1. TlInS (Cmcm, orthorhombic): DFT (r2SCAN) DOS within ~0.2 eV of E_F 0.155 states/eV per atom
2. SrAg5 (P6/mmm), -1.5% biaxial strain in the (11-20) plane: optB88-vdW DOS within ~0.2 eV of E_F 0.413 states/eV per atom, E_strained − E_unstrained 2.936 meV per atom, average in-plane stress (tensile positive) -1.417 GPa
3. V3S2 (I4/mmm, tetragonal), pressurized to 6 GPa: vdW-DF-cx DOS within ~0.2 eV of E_F 0.648 states/eV per atom
4. CrGe2 (I4/mmm): DFT (r2SCAN) DOS within ~0.2 eV of E_F 0.138 states/eV per atom
5. D019 MoCo3: r²SCAN+rVV10 DOS within ~0.2 eV of E_F 0.641 states/eV per atom, spin polarisation of the electronic states near the Fermi level 22.29 %, largest on-site spin moment 0.788 μB
6. Y2VPt3 (R-3m): DFT (r2SCAN) DOS within ~0.2 eV of E_F 0.745 states/eV per atom, spin polarisation of the electronic states near the Fermi level 30.87 %, largest on-site spin moment 2.081 μB
7. Pt2Si (I4/mmm, tetragonal), -2% [001] uniaxial strain: hybrid DFT (HSE06) DOS within ~0.2 eV of E_F 0.229 states/eV per atom, average electron speed at the Fermi level 11.03 10⁵ m/s, E_strained − E_unstrained 3.331 meV per atom, uniaxial tensile stress (negative in compression) -2.480 GPa
8. Heusler MnFe2Si, +1.6% (110) biaxial strain, out-of-plane dimension fixed: DFT (r2SCAN) DOS within ~0.2 eV of E_F 0.930 states/eV per atom, average electron speed at the Fermi level 2.527 10⁵ m/s, spin polarisation of the electronic states near the Fermi level -21.83 %, largest on-site spin moment 2.228 μB